Task: estimate the HSE06 result for the (101) tetragonal Pt5V4Nb surface [P4/mmm] (film thickness 10.7 Å) (remark: doubtful: it includes the strain energy of another functional's geometry).
Answer: specific surface energy 2.77 J m⁻²

Q: What does PBEsol give for the (11-20) surface of SrBeAsH [P3m1] (4.0 Å film)?
A: The specific surface energy is 0.87 J m⁻².

Q: What does WC give for the (11-20) trigonal Y2CF2 surface [P-3m1] (film thickness 5.4 Å) (remark: doubtful: it includes the strain energy of another functional's geometry)?
A: The specific surface energy is 1.80 J m⁻².

Q: What does PBEsol give for the (11-20) surface of TaCrAlC [P-6m2] (7.4 Å film) (remark: doubtful)?
A: The specific surface energy is 2.90 J m⁻².

Task: estimate the HSE06 result for the (110) tetragonal PdTa surface [P4/mmm] (film thickness 7.9 Å) (remark: doubtful: it includes the strain energy of another functional's geometry).
Answer: specific surface energy 2.54 J m⁻²

Task: estimate the r2SCAN result for the (110) orthorhombic CoAsO4 surface [Imma] (film thickness 6.0 Å).
Answer: specific surface energy 1.09 J m⁻²

Task: estimate the PBEsol result for the (010) monoclinic Cr2ScTe4 surface [C2/m] (film thickness 9.9 Å).
Answer: specific surface energy 0.71 J m⁻²

Q: What does r2SCAN give for the (101) tetragonal Ni3Fe2Mn surface [P4/mmm] (film thickness 9.5 Å) (remark: doubtful: it includes the strain energy of another functional's geometry)?
A: The specific surface energy is 2.34 J m⁻².

Task: estimate the r2SCAN result for the (110) tetragonal ordered PdIn0.5Al0.5 surface [P4/mmm] (film thickness 4.3 Å).
Answer: specific surface energy 1.17 J m⁻²

Q: What does PET-OMat-S (machine-learned potential) give for the (001) monoclinic CrP4 surface [C2/c] (film thickness 7.9 Å)?
A: The specific surface energy is 0.75 J m⁻².

Q: What does PBEsol give for the (100) surface of TiMoVO6 [P42nm] (4.7 Å film)?
A: The specific surface energy is 1.04 J m⁻².

Task: estimate the HSE12+SOC result for the (100) orthorhombic IrHf2Si2 surface [Immm] (film thickness 3.8 Å) (remark: doubtful: it includes the strain energy of another functional's geometry).
Answer: specific surface energy 2.70 J m⁻²

Task: estimate the r2SCAN result for the (010) monoclinic ordered CuTe0.5Se1.5 surface [Cc] (film thickness 11.4 Å).
Answer: specific surface energy 0.20 J m⁻²

Q: What does SevenNet-l3i5 (machine-learned potential) give for the (010) monoclinic TaCaBa2O6 surface [C2/m] (film thickness 8.9 Å)?
A: The specific surface energy is 0.91 J m⁻².

Task: estimate the r²SCAN+D3(BJ) result for the (001) tetragonal AgTaHf surface [P4/nmm] (film thickness 9.6 Å).
Answer: specific surface energy 3.83 J m⁻²

Q: What does HSE06 give for the (010) monoclinic AgBaSbSe3 surface [P2_1/m] (film thickness 10.6 Å) (remark: doubtful: it includes the strain energy of another functional's geometry)?
A: The specific surface energy is 0.44 J m⁻².